Calculated properties

In3Ga2As2Sb3 (R3m), (11-20) surface, 6.6 Å film
functional: SOGGA
ionization potential (IP): 4.7 eV

BiSbTe3 (Pmn21), sheet, 2 layers
functional: rVV10
ionization potential (IP): 5.0 eV

GaAlSb2 (Pmn21), (100) surface, 17.3 Å film
functional: r²SCAN
ionization potential (IP): 4.9 eV

BiSO (I4/mmm, no. 139), (100) face, thickness t = 7.8 Å
functional: r2SCAN+D3(BJ)-ATM
ionization potential (IP): 4.7 eV

Ba2PI (R-3m, no. 166), (11-20) face, thickness t = 7.0 Å
functional: HSE06
ionization potential (IP): 3.2 eV

HfW2O8 (P-3m1, no. 164), nanosheet, number of layers: 3
functional: r2SCAN+D3(BJ)
ionization potential (IP): 9.4 eV

MgHgS2 (Pna21), (010) surface, 4.1 Å film
functional: HSE12s
ionization potential (IP): 6.9 eV

Cu2CdGeSTe3 (Cm, no. 8), (010) face, thickness t = 8.4 Å
functional: PBEsol
ionization potential (IP): 4.9 eV